Simulation summary

Calculations on a V_O–Cl complex near the o-HfO2(100)/a-SiO2 interface (located 0.3 Å inside the orthorhombic HfO2 layer from interface 1) with HSE06 (remark: one site in one model; this method missed its lab check) yield an isotropic O-17 hyperfine coupling of the atom with the most spin (charge state +2) of -125.2 MHz.

With HSE06, we obtain for an O interstitial near where Al2O3 meets the (0001) face of GaN (at 3.8 Å from interface 1 into amorphous Al2O3 (GaN (0001), Ga face, against Al2O3), q = 0: bonded to 2 Al + 1 O, q = -2: bonded to 3 Al) (remark: one site in one model; this method missed its lab check) an isotropic O-17 hyperfine coupling of the atom with the most spin (charge state -1) of -84.7 MHz.

Calculations on Zn on Al's site near the interface of amorphous Al2O3 on amorphous InGaZnO4 (5.0 Å into the amorphous Al2O3 from interface 1, at a site bonded to 5 O) with HSE06 (remark: one site in one model; this method missed its lab check) yield an isotropic O-17 hyperfine coupling of the atom with the most spin (charge state +1) of -22.2 MHz.

With HSE06, we obtain for O interstitial (O_i) near the interface, o-Hf0.5Zr0.5O2(100) on a-SiO2 (1.6 Å into the orthorhombic Hf0.5Zr0.5O2 from interface 2, bonded to 2 Hf + 1 O + 1 Zr at charge +2, bonded to 1 Hf + 2 Zr at charge -2) (remark: one site in one model; the defect moves or rebonds away from this site; this method missed its lab check) an isotropic O-17 hyperfine coupling of the atom with the most spin (charge state -1) of -40.6 MHz.

With HSE06, we obtain for the O interstitial at the a-SiO2/a-InGaZnO4 interface, structural model 2 (site in a-SiO2 at 1.9 Å from interface no. 2, bound to 1 O in the +1 state and to 1 In plus 1 Si in the -2 state) (remark: one site in one model; this method missed its lab check) an isotropic O-17 hyperfine coupling of the atom with the most spin (charge state +1) of -50.7 MHz.

With HSE06, we obtain for interstitial O near the interface of SiO2 on Si3N4 (3.0 Å into the amorphous SiO2 from interface 1, bonded to 2 Si at charge 0, bonded to 2 Si at charge -2) (remark: one site in one model; its depth differs with its charge; this method missed its lab check) an isotropic O-17 hyperfine coupling of the atom with the most spin (charge state -1) of -45.9 MHz.